Computed values

Q: What does r²SCAN+rVV10 give for SrLa2Se4 (I-42d)?
A: The rms thermal displacement of Sr atoms parallel to c at 298 K is 0.103 Å, the root mean square atomic displacement (Sr, ⊥ c, 298 K) is 0.092 Å, the rms thermal displacement of La atoms parallel to c at 298 K is 0.085 Å, the root mean square atomic displacement (La, ⊥ c, 298 K) is 0.090 Å, the rms thermal displacement of Se atoms parallel to c at 298 K is 0.091 Å and the root mean square atomic displacement (Se, ⊥ c, 298 K) is 0.092 Å.

Task: estimate the r²SCAN+rVV10 result for Ag2MgP2S6 (C2/c).
Answer: Ag rms displacement from equilibrium along a, ⟨u_a²⟩^(1/2), at 298 K 0.124 Å, rms vibrational amplitude of Ag in the b direction at 298 K 0.125 Å, rms thermal displacement of Ag atoms parallel to c at 298 K 0.294 Å, Mg rms displacement from equilibrium along a, ⟨u_a²⟩^(1/2), at 298 K 0.113 Å, rms vibrational amplitude of Mg in the b direction at 298 K 0.108 Å and rms thermal displacement of Mg atoms parallel to c at 298 K 0.130 Å

Q: What does r²SCAN+U give for CoMnWO6 (P-31c)?
A: The rms thermal displacement of O atoms parallel to c at 298 K is 0.074 Å and the root mean square atomic displacement (O, ⊥ c, 298 K) is 0.071 Å.

Task: estimate the r²SCAN+U result for Ca2MnSbO6 (P-1).
Answer: Ca rms displacement from equilibrium along a, ⟨u_a²⟩^(1/2), at 298 K 0.081 Å, rms vibrational amplitude of Ca in the b direction at 298 K 0.079 Å, rms thermal displacement of Ca atoms parallel to c at 298 K 0.082 Å, Mn rms displacement from equilibrium along a, ⟨u_a²⟩^(1/2), at 298 K 0.067 Å, rms vibrational amplitude of Mn in the b direction at 298 K 0.067 Å and rms thermal displacement of Mn atoms parallel to c at 298 K 0.054 Å

Task: estimate the r²SCAN result for Ca2Hf7O16 (R-3).
Answer: rms thermal displacement of Ca atoms parallel to c at 298 K 0.078 Å, root mean square atomic displacement (Ca, ⊥ c, 298 K) 0.085 Å, rms thermal displacement of Hf atoms parallel to c at 298 K 0.054 Å, root mean square atomic displacement (Hf, ⊥ c, 298 K) 0.055 Å, rms thermal displacement of O atoms parallel to c at 298 K 0.074 Å and root mean square atomic displacement (O, ⊥ c, 298 K) 0.074 Å

Task: estimate the r²SCAN result for C36 ScFe2 (P63/mmc).
Answer: rms thermal displacement of Sc atoms parallel to c at 298 K 0.073 Å, root mean square atomic displacement (Sc, ⊥ c, 298 K) 0.073 Å, rms thermal displacement of Fe atoms parallel to c at 298 K 0.070 Å and root mean square atomic displacement (Fe, ⊥ c, 298 K) 0.069 Å

Task: estimate the r²SCAN+U result for MnTe2O5 (P42/nbc).
Answer: rms thermal displacement of Mn atoms parallel to c at 298 K 0.078 Å, root mean square atomic displacement (Mn, ⊥ c, 298 K) 0.168 Å, rms thermal displacement of Te atoms parallel to c at 298 K 0.087 Å, root mean square atomic displacement (Te, ⊥ c, 298 K) 0.095 Å, rms thermal displacement of O atoms parallel to c at 298 K 0.094 Å and root mean square atomic displacement (O, ⊥ c, 298 K) 0.119 Å

Task: estimate the r²SCAN+rVV10 result for ikunolite (Bi4S3) (R-3m).
Answer: rms thermal displacement of Bi atoms parallel to c at 298 K 0.141 Å, root mean square atomic displacement (Bi, ⊥ c, 298 K) 0.119 Å, rms thermal displacement of S atoms parallel to c at 298 K 0.121 Å and root mean square atomic displacement (S, ⊥ c, 298 K) 0.123 Å

Task: estimate the r²SCAN result for Mg2ZnSe2S (Cmc21).
Answer: Se rms displacement from equilibrium along a, ⟨u_a²⟩^(1/2), at 298 K 0.104 Å, rms vibrational amplitude of Se in the b direction at 298 K 0.107 Å, rms thermal displacement of Se atoms parallel to c at 298 K 0.113 Å, S rms displacement from equilibrium along a, ⟨u_a²⟩^(1/2), at 298 K 0.106 Å, rms vibrational amplitude of S in the b direction at 298 K 0.100 Å and rms thermal displacement of S atoms parallel to c at 298 K 0.102 Å

Q: What does r²SCAN+U give for SrCo2(AsO4)2 (P-1)?
A: The As rms displacement from equilibrium along a, ⟨u_a²⟩^(1/2), at 298 K is 0.070 Å, the rms vibrational amplitude of As in the b direction at 298 K is 0.084 Å, the rms thermal displacement of As atoms parallel to c at 298 K is 0.078 Å, the O rms displacement from equilibrium along a, ⟨u_a²⟩^(1/2), at 298 K is 0.101 Å, the rms vibrational amplitude of O in the b direction at 298 K is 0.108 Å and the rms thermal displacement of O atoms parallel to c at 298 K is 0.099 Å.

Q: What does r²SCAN+rVV10 give for Pt2S3 (R-3m)?
A: The rms thermal displacement of Pt atoms parallel to c at 298 K is 0.073 Å, the root mean square atomic displacement (Pt, ⊥ c, 298 K) is 0.058 Å, the rms thermal displacement of S atoms parallel to c at 298 K is 0.082 Å and the root mean square atomic displacement (S, ⊥ c, 298 K) is 0.069 Å.

Q: What does r²SCAN give for europium(II) hydride (Pnma)?
A: The Eu rms displacement from equilibrium along a, ⟨u_a²⟩^(1/2), at 298 K is 0.094 Å, the rms vibrational amplitude of Eu in the b direction at 298 K is 0.091 Å, the rms thermal displacement of Eu atoms parallel to c at 298 K is 0.093 Å, the H rms displacement from equilibrium along a, ⟨u_a²⟩^(1/2), at 298 K is 0.165 Å, the rms vibrational amplitude of H in the b direction at 298 K is 0.162 Å and the rms thermal displacement of H atoms parallel to c at 298 K is 0.161 Å.

Q: What does r²SCAN+U give for CrTiMoO6 (P42nm)?
A: The rms thermal displacement of Cr atoms parallel to c at 298 K is 0.052 Å, the root mean square atomic displacement (Cr, ⊥ c, 298 K) is 0.056 Å, the rms thermal displacement of Ti atoms parallel to c at 298 K is 0.076 Å, the root mean square atomic displacement (Ti, ⊥ c, 298 K) is 0.080 Å, the rms thermal displacement of Mo atoms parallel to c at 298 K is 0.059 Å and the root mean square atomic displacement (Mo, ⊥ c, 298 K) is 0.065 Å.

Q: What does r²SCAN+U give for manganese cordierite Mn2Al4Si5O18?
A: The Mn rms displacement from equilibrium along a, ⟨u_a²⟩^(1/2), at 298 K is 0.076 Å, the rms vibrational amplitude of Mn in the b direction at 298 K is 0.073 Å, the rms thermal displacement of Mn atoms parallel to c at 298 K is 0.102 Å, the Al rms displacement from equilibrium along a, ⟨u_a²⟩^(1/2), at 298 K is 0.071 Å, the rms vibrational amplitude of Al in the b direction at 298 K is 0.073 Å and the rms thermal displacement of Al atoms parallel to c at 298 K is 0.073 Å.

Q: What does r²SCAN+rVV10 give for Ba2ZnS3 (Pnma)?
A: The S rms displacement from equilibrium along a, ⟨u_a²⟩^(1/2), at 298 K is 0.098 Å, the rms vibrational amplitude of S in the b direction at 298 K is 0.097 Å and the rms thermal displacement of S atoms parallel to c at 298 K is 0.096 Å.

Task: estimate the r²SCAN+rVV10 result for CdAlBiTe (R3m).
Answer: rms thermal displacement of Cd atoms parallel to c at 298 K 0.143 Å, root mean square atomic displacement (Cd, ⊥ c, 298 K) 0.159 Å, rms thermal displacement of Al atoms parallel to c at 298 K 0.125 Å, root mean square atomic displacement (Al, ⊥ c, 298 K) 0.126 Å, rms thermal displacement of Bi atoms parallel to c at 298 K 0.126 Å and root mean square atomic displacement (Bi, ⊥ c, 298 K) 0.118 Å

Q: What does r²SCAN give for Sr3Al2P4 (C2/c)?
A: The P rms displacement from equilibrium along a, ⟨u_a²⟩^(1/2), at 298 K is 0.089 Å, the rms vibrational amplitude of P in the b direction at 298 K is 0.082 Å and the rms thermal displacement of P atoms parallel to c at 298 K is 0.099 Å.

Task: estimate the r²SCAN+U result for Ca3NiMnO6 (R-3c).
Answer: rms thermal displacement of Ca atoms parallel to c at 298 K 0.074 Å, root mean square atomic displacement (Ca, ⊥ c, 298 K) 0.074 Å, rms thermal displacement of Ni atoms parallel to c at 298 K 0.063 Å, root mean square atomic displacement (Ni, ⊥ c, 298 K) 0.081 Å, rms thermal displacement of Mn atoms parallel to c at 298 K 0.054 Å and root mean square atomic displacement (Mn, ⊥ c, 298 K) 0.056 Å

Q: What does r²SCAN give for ErB2C2 (P4/mbm)?
A: The rms thermal displacement of Er atoms parallel to c at 298 K is 0.062 Å, the root mean square atomic displacement (Er, ⊥ c, 298 K) is 0.062 Å, the rms thermal displacement of B atoms parallel to c at 298 K is 0.081 Å, the root mean square atomic displacement (B, ⊥ c, 298 K) is 0.055 Å, the rms thermal displacement of C atoms parallel to c at 298 K is 0.081 Å and the root mean square atomic displacement (C, ⊥ c, 298 K) is 0.054 Å.

Q: What does r²SCAN give for double perovskite lanthanum zinc titanate?
A: The Ti rms displacement from equilibrium along a, ⟨u_a²⟩^(1/2), at 298 K is 0.065 Å, the rms vibrational amplitude of Ti in the b direction at 298 K is 0.067 Å, the rms thermal displacement of Ti atoms parallel to c at 298 K is 0.065 Å, the O rms displacement from equilibrium along a, ⟨u_a²⟩^(1/2), at 298 K is 0.084 Å, the rms vibrational amplitude of O in the b direction at 298 K is 0.088 Å and the rms thermal displacement of O atoms parallel to c at 298 K is 0.085 Å.

Q: What does r²SCAN give for MgB2C2 (Pnnm)?
A: The Mg rms displacement from equilibrium along a, ⟨u_a²⟩^(1/2), at 298 K is 0.096 Å, the rms vibrational amplitude of Mg in the b direction at 298 K is 0.072 Å, the rms thermal displacement of Mg atoms parallel to c at 298 K is 0.061 Å, the B rms displacement from equilibrium along a, ⟨u_a²⟩^(1/2), at 298 K is 0.055 Å, the rms vibrational amplitude of B in the b direction at 298 K is 0.072 Å and the rms thermal displacement of B atoms parallel to c at 298 K is 0.054 Å.

Task: estimate the r²SCAN result for BiTeO4 (C2).
Answer: Bi rms displacement from equilibrium along a, ⟨u_a²⟩^(1/2), at 298 K 0.085 Å, rms vibrational amplitude of Bi in the b direction at 298 K 0.089 Å, rms thermal displacement of Bi atoms parallel to c at 298 K 0.092 Å, Te rms displacement from equilibrium along a, ⟨u_a²⟩^(1/2), at 298 K 0.087 Å, rms vibrational amplitude of Te in the b direction at 298 K 0.072 Å and rms thermal displacement of Te atoms parallel to c at 298 K 0.074 Å

Task: estimate the r²SCAN result for SrRhTeO6 (P-31c).
Answer: rms thermal displacement of Sr atoms parallel to c at 298 K 0.077 Å, root mean square atomic displacement (Sr, ⊥ c, 298 K) 0.093 Å, rms thermal displacement of Rh atoms parallel to c at 298 K 0.077 Å, root mean square atomic displacement (Rh, ⊥ c, 298 K) 0.060 Å, rms thermal displacement of Te atoms parallel to c at 298 K 0.077 Å and root mean square atomic displacement (Te, ⊥ c, 298 K) 0.061 Å

Task: estimate the r²SCAN+rVV10 result for ordered BiSbTe1.5Se1.5 (R3m).
Answer: rms thermal displacement of Bi atoms parallel to c at 298 K 0.136 Å, root mean square atomic displacement (Bi, ⊥ c, 298 K) 0.105 Å, rms thermal displacement of Sb atoms parallel to c at 298 K 0.148 Å, root mean square atomic displacement (Sb, ⊥ c, 298 K) 0.110 Å, rms thermal displacement of Te atoms parallel to c at 298 K 0.128 Å and root mean square atomic displacement (Te, ⊥ c, 298 K) 0.103 Å

Q: What does r²SCAN+rVV10 give for AcHICl (R3m)?
A: The rms thermal displacement of Ac atoms parallel to c at 298 K is 0.148 Å, the root mean square atomic displacement (Ac, ⊥ c, 298 K) is 0.085 Å, the rms thermal displacement of H atoms parallel to c at 298 K is 0.206 Å, the root mean square atomic displacement (H, ⊥ c, 298 K) is 0.148 Å, the rms thermal displacement of I atoms parallel to c at 298 K is 0.133 Å and the root mean square atomic displacement (I, ⊥ c, 298 K) is 0.128 Å.

Task: estimate the r²SCAN result for LiSmO2 (P21/c).
Answer: O rms displacement from equilibrium along a, ⟨u_a²⟩^(1/2), at 298 K 0.075 Å, rms vibrational amplitude of O in the b direction at 298 K 0.075 Å and rms thermal displacement of O atoms parallel to c at 298 K 0.081 Å

Task: estimate the r²SCAN+U result for Sr6BiFe(BO3)6 (R-3).
Answer: rms thermal displacement of B atoms parallel to c at 298 K 0.078 Å, root mean square atomic displacement (B, ⊥ c, 298 K) 0.082 Å, rms thermal displacement of O atoms parallel to c at 298 K 0.093 Å and root mean square atomic displacement (O, ⊥ c, 298 K) 0.102 Å

Q: What does r²SCAN give for LaCuS2 (P21/c)?
A: The La rms displacement from equilibrium along a, ⟨u_a²⟩^(1/2), at 298 K is 0.087 Å, the rms vibrational amplitude of La in the b direction at 298 K is 0.077 Å, the rms thermal displacement of La atoms parallel to c at 298 K is 0.085 Å, the Cu rms displacement from equilibrium along a, ⟨u_a²⟩^(1/2), at 298 K is 0.111 Å, the rms vibrational amplitude of Cu in the b direction at 298 K is 0.142 Å and the rms thermal displacement of Cu atoms parallel to c at 298 K is 0.139 Å.

Q: What does r²SCAN give for Rb2Ti(IO3)6 (R-3)?
A: The rms thermal displacement of O atoms parallel to c at 298 K is 0.133 Å and the root mean square atomic displacement (O, ⊥ c, 298 K) is 0.132 Å.

Q: What does r²SCAN+U give for Mg2ZnMnO4 (I-42m)?
A: The rms thermal displacement of Mg atoms parallel to c at 298 K is 0.081 Å, the root mean square atomic displacement (Mg, ⊥ c, 298 K) is 0.079 Å, the rms thermal displacement of Zn atoms parallel to c at 298 K is 0.080 Å, the root mean square atomic displacement (Zn, ⊥ c, 298 K) is 0.084 Å, the rms thermal displacement of Mn atoms parallel to c at 298 K is 0.084 Å and the root mean square atomic displacement (Mn, ⊥ c, 298 K) is 0.085 Å.

Q: What does r²SCAN give for BaBAsO5 (P3121)?
A: The rms thermal displacement of Ba atoms parallel to c at 298 K is 0.081 Å, the root mean square atomic displacement (Ba, ⊥ c, 298 K) is 0.095 Å, the rms thermal displacement of B atoms parallel to c at 298 K is 0.071 Å, the root mean square atomic displacement (B, ⊥ c, 298 K) is 0.086 Å, the rms thermal displacement of As atoms parallel to c at 298 K is 0.069 Å and the root mean square atomic displacement (As, ⊥ c, 298 K) is 0.085 Å.

Q: What does r²SCAN give for BaPdO3 (P63cm)?
A: The rms thermal displacement of Ba atoms parallel to c at 298 K is 0.106 Å, the root mean square atomic displacement (Ba, ⊥ c, 298 K) is 0.091 Å, the rms thermal displacement of Pd atoms parallel to c at 298 K is 0.060 Å, the root mean square atomic displacement (Pd, ⊥ c, 298 K) is 0.077 Å, the rms thermal displacement of O atoms parallel to c at 298 K is 0.084 Å and the root mean square atomic displacement (O, ⊥ c, 298 K) is 0.096 Å.